With LAK ΔSCF on r2SCAN geometries, we obtain for an In atom (neighbours O at 2.12, 2.14, 2.16, 2.18, 2.19 and 2.19 Å; nearest metal Ga at 2.95 Å) in amorphous InGaZnO_x (In/Ga/Zn molar ratio 3/2/1) (quenched sample no. 3, free of defects) (remark: not checked against measurements; a learned potential made the glass) an In 3d XPS binding energy shift vs. the mean over In atoms in the defect-free film of -0.53 eV.